When the (11-20) surface of rhombohedral InGaNSb (space group R3m) (slab thickness = 7.7 Å) is calculated with PET-OMat-S (machine-learned potential), the surface energy σ is 0.25 J/m^2.
We ran SevenNet-l3i5 (machine-learned potential) on the (110) surface of NiAg3 (space group P4/mmm) (8.0 Å film) and found that its surface energy σ is 0.91 J/m^2.